- cadmium-doped ZrO2 in the polar Pca2_1 phase, Cd on 9.38% of cation sites with compensating V_O on 4.69% of O sites, fully relaxed, single Zr29Cd3O61 SQS: r2SCAN+rVV10 (remark: the polar phase is strongly distorted) mean net Bader charge of Cd 1.35 e, mean net Bader charge of Zr 2.68 e, mean net Bader charge of O -1.34 e
- antipolar Pbca phase of ZrO2 with Cd substituted on 3.12% of the cation sites and 1.56% of the O sites vacant for charge compensation, fully relaxed, single Zr31CdO63 SQS: r2SCAN+rVV10 mean net Bader charge of Cd 1.33 e, mean net Bader charge of Zr 2.69 e, mean net Bader charge of O -1.34 e
- random zinc-blende Cd0.75Mg0.25Te alloy: r2SCAN meta-GGA mean Bader charge per Cd atom 0.62 e, mean Bader charge per Mg atom 1.60 e, mean Bader charge per Te atom -0.87 e
- Cd-doped tetragonal (P42/nmc) Hf0.5Zr0.5O2 with Cd on 3.12% of cation sites and compensating vacancies on 1.56% of O sites, fully relaxed, single Zr16Hf15CdO63 SQS: r2SCAN+rVV10 mean net Bader charge of Cd 1.35 e, mean net Bader charge of Hf 2.73 e, mean net Bader charge of Zr 2.70 e, mean net Bader charge of O -1.36 e